crystal; system; functional; remark; BDE(0 K) [eV]
gas-phase dissociation AlCl(NHMe) → AlCl + NHMe; -; r2SCAN-D4//ωB97X-D3(BJ); not checked against measurements; 2.30
gas-phase dissociation TiF2(NMe2)2 → TiF(NMe2)2 + F; -; PBE0-D3(BJ)//ωB97X-D3(BJ); not checked against measurements; 5.95
dissociation of CH2Br into CH2 and Br in the gas phase; -; B2GP-PLYP-D3(BJ)//ωB97X-D3(BJ); not checked against measurements; 3.33
cleavage of the Ga(NCO)–NCO bond in gas-phase Ga(NCO)2; -; r2SCAN-D4//ωB97X-D3(BJ); not checked against measurements; 2.17
cleavage of the SnCl–NH2 bond in gas-phase SnCl(NH2); -; CCSD(T)//ωB97X-D3(BJ); not checked against measurements; 3.28
gas-phase dissociation Hguan → CH3CHNHC(N(CH3)2)NCH(CH3)2 + CH3; parent molecule: N,N'-diisopropyl-N'',N''-dimethylguanidine; r2SCAN-D4//ωB97X-D3(BJ); not checked against measurements; 3.09
dissociation of PbO2 into PbO and O in the gas phase; -; CCSD(T)//ωB97X-D3(BJ); "not checked against measurements; some of this molecule's thresholds have a large triples correction"; 1.67
dissociation of P(O)H2 into PH2 and O in the gas phase; -; B2GP-PLYP-D3(BJ)//ωB97X-D3(BJ); not checked against measurements; 4.58
dissociation of gaseous ZnF into Zn and F atoms; -; r2SCAN-D4//ωB97X-D3(BJ); not checked against measurements; 3.12
gas-phase dissociation CuCl(vtms) → CuCl + SiMe3(vinyl); vtms: vinyltrimethylsilane; ωB97M-V//ωB97X-D3(BJ); not checked against measurements; 1.74
dissociation of CF2ClCF2Cl into CF2ClCFCl and F in the gas phase; parent molecule: 1,2-dichlorotetrafluoroethane; r2SCAN-D4//ωB97X-D3(BJ); not checked against measurements; 4.76
the gas-phase dissociation MoO(OMe) → MoO + OCH3; -; r2SCAN-D4//ωB97X-D3(BJ); not checked against measurements; 4.36
the gas-phase dissociation Re(O)H → ReO + H; -; r2SCAN-D4//ωB97X-D3(BJ); "not checked against measurements; a ground state's spin is unsure; lacks the spin-orbit correction"; 3.24
cleavage of the LaBr2–NH2 bond in gas-phase LaBr2(NH2); -; r2SCAN-D4//ωB97X-D3(BJ); not checked against measurements; 4.05
the gas-phase dissociation TiCl3(NHtBu) → TiCl3 + NHtBu; -; B2GP-PLYP-D3(BJ)//ωB97X-D3(BJ); not checked against measurements; 3.61
gas-phase dissociation CF3C≡CH → CF2CCH + F; parent molecule: 3,3,3-trifluoropropyne; CCSD(T)//ωB97X-D3(BJ); not checked against measurements; 5.05